Calculated properties

Formula & Symmetry & Functional & Result \\
\hline
cubic cesium silver antimony chloride & - & r²SCAN with spin–orbit coupling & SOC-induced valence-band spin splitting 0.00 meV; spin-splitting coefficient α$_{VB}$ 0.00 eV Å; conduction-band spin splitting 0.00 meV; spin-splitting coefficient α for conduction electrons 0.00 eV Å \\
Ba2BiPaO6 & Fm-3m & r²SCAN with spin–orbit coupling & SOC-induced valence-band spin splitting 0.00 meV; spin-splitting coefficient α$_{VB}$ 0.00 eV Å; conduction-band spin splitting 0.00 meV; spin-splitting coefficient α for conduction electrons 0.00 eV Å \\
boron oxide (B$_{2}$O$_{3}$) & C2/m, No. 12 & r²SCAN with spin–orbit coupling & SOC-induced valence-band spin splitting 0.00 meV; spin-splitting coefficient α$_{VB}$ 0.00 eV Å; conduction-band spin splitting 0.00 meV; spin-splitting coefficient α for conduction electrons 0.00 eV Å \\
ZnTlNaCl$_{4}$ & P2$_{1}$/m, No. 11 & r²SCAN with spin–orbit coupling & SOC-induced valence-band spin splitting 0.00 meV; spin-splitting coefficient α$_{VB}$ 0.00 eV Å; conduction-band spin splitting 0.00 meV; spin-splitting coefficient α for conduction electrons 0.00 eV Å \\
TiCs$_{3}$OF$_{5}$ & I4mm, No. 107 & r²SCAN with spin–orbit coupling & SOC-induced valence-band spin splitting 17 meV; conduction-band spin splitting 0.00 meV \\
Cs2HPO3 & Pnma & r²SCAN with spin–orbit coupling & SOC-induced valence-band spin splitting 0.00 meV; spin-splitting coefficient α$_{VB}$ 0.00 eV Å; conduction-band spin splitting 0.00 meV; spin-splitting coefficient α for conduction electrons 0.00 eV Å \\
RbCsSeF$_{6}$ & P3m1, No. 156 & r²SCAN with spin–orbit coupling & SOC-induced valence-band spin splitting 0.00 meV; conduction-band spin splitting 0.00 meV \\
K2NaTlP2 & Ibam & r²SCAN with spin–orbit coupling & SOC-induced valence-band spin splitting 0.00 meV; spin-splitting coefficient α$_{VB}$ 0.00 eV Å; conduction-band spin splitting 0.00 meV; spin-splitting coefficient α for conduction electrons 0.00 eV Å \\
Na$_{2}$HfO$_{6}$H$_{6}$ & R$\bar{3}$, No. 148 & r²SCAN with spin–orbit coupling & SOC-induced valence-band spin splitting 0.00 meV; spin-splitting coefficient α$_{VB}$ 0.00 eV Å; conduction-band spin splitting 0.00 meV; spin-splitting coefficient α for conduction electrons 0.00 eV Å \\
BaCl2·2H2O & P21/c & r²SCAN with spin–orbit coupling & SOC-induced valence-band spin splitting 0.00 meV; spin-splitting coefficient α$_{VB}$ 0.00 eV Å; conduction-band spin splitting 0.00 meV; spin-splitting coefficient α for conduction electrons 0.00 eV Å \\
GaCuBrCl$_{3}$ & P1, No. 1 & r²SCAN with spin–orbit coupling & SOC-induced valence-band spin splitting 0.00 meV; spin-splitting coefficient α$_{VB}$ 0.05 eV Å; conduction-band spin splitting 0.00 meV; spin-splitting coefficient α for conduction electrons 0.07 eV Å \\
Sr2MoO5 & C2/m & r²SCAN with spin–orbit coupling & SOC-induced valence-band spin splitting 0.00 meV; spin-splitting coefficient α$_{VB}$ 0.00 eV Å; conduction-band spin splitting 0.00 meV; spin-splitting coefficient α for conduction electrons 0.00 eV Å \\
BaAgB3S6 & Cc & r²SCAN with spin–orbit coupling & SOC-induced valence-band spin splitting 39 meV; conduction-band spin splitting 4 meV \\
Ra(H2S)(SH)2 & Pmc21 & r²SCAN with spin–orbit coupling & SOC-induced valence-band spin splitting 2 meV; spin-splitting coefficient α$_{VB}$ 0.15 eV Å; conduction-band spin splitting 1 meV; spin-splitting coefficient α for conduction electrons 0.08 eV Å \\
BaPTe$_{3}$ & P2$_{1}$/c, No. 14 & r²SCAN with spin–orbit coupling & SOC-induced valence-band spin splitting 0.00 meV; spin-splitting coefficient α$_{VB}$ 0.00 eV Å; conduction-band spin splitting 0.00 meV; spin-splitting coefficient α for conduction electrons 0.00 eV Å \\
ThAgRbSe$_{3}$ & Cmcm, No. 63 & r²SCAN with spin–orbit coupling & SOC-induced valence-band spin splitting 0.00 meV; spin-splitting coefficient α$_{VB}$ 0.00 eV Å; conduction-band spin splitting 0.00 meV; spin-splitting coefficient α for conduction electrons 0.00 eV Å \\
Ca2SI2 & R-3m & r²SCAN with spin–orbit coupling & SOC-induced valence-band spin splitting 0.00 meV; spin-splitting coefficient α$_{VB}$ 0.00 eV Å; conduction-band spin splitting 0.00 meV; spin-splitting coefficient α for conduction electrons 0.00 eV Å \\
thallium hexafluoroarsenate (TlAsF$_{6}$) & R$\bar{3}$, No. 148 & r²SCAN with spin–orbit coupling & SOC-induced valence-band spin splitting 0.00 meV; spin-splitting coefficient α$_{VB}$ 0.00 eV Å; conduction-band spin splitting 0.00 meV; spin-splitting coefficient α for conduction electrons 0.00 eV Å \\
MgBi$_{2}$O$_{5}$ & P2$_{1}$/c, No. 14 & r²SCAN with spin–orbit coupling & SOC-induced valence-band spin splitting 0.00 meV; spin-splitting coefficient α$_{VB}$ 0.00 eV Å; conduction-band spin splitting 0.00 meV; spin-splitting coefficient α for conduction electrons 0.00 eV Å \\
Sb$_{2}$Se$_{2}$S & R3m, No. 160 & r²SCAN with spin–orbit coupling & SOC-induced valence-band spin splitting 22 meV; spin-splitting coefficient α$_{VB}$ 0.39 eV Å; conduction-band spin splitting 49 meV; spin-splitting coefficient α for conduction electrons 1.1 eV Å \\
Sr$_{3}$O$_{5}$C & I4/mcm, No. 140 & r²SCAN with spin–orbit coupling & SOC-induced valence-band spin splitting 0.00 meV; spin-splitting coefficient α$_{VB}$ 0.00 eV Å; conduction-band spin splitting 0.00 meV; spin-splitting coefficient α for conduction electrons 0.00 eV Å \\
H$_{3}$S$_{2}$ & P1, No. 1 & r²SCAN with spin–orbit coupling & SOC-induced valence-band spin splitting 23 meV; conduction-band spin splitting 0.00 meV \\
SnCaK$_{2}$Br$_{6}$ & R3, No. 146 & r²SCAN with spin–orbit coupling & SOC-induced valence-band spin splitting 0.00 meV; spin-splitting coefficient α$_{VB}$ 0.07 eV Å; conduction-band spin splitting 32 meV; spin-splitting coefficient α for conduction electrons 0.25 eV Å \\
Hg$_{2}$Ag$_{2}$Te$_{3}$O$_{12}$ & P2$_{1}$/c, No. 14 & r²SCAN with spin–orbit coupling & SOC-induced valence-band spin splitting 0.00 meV; spin-splitting coefficient α$_{VB}$ 0.00 eV Å; conduction-band spin splitting 0.00 meV; spin-splitting coefficient α for conduction electrons 0.00 eV Å \\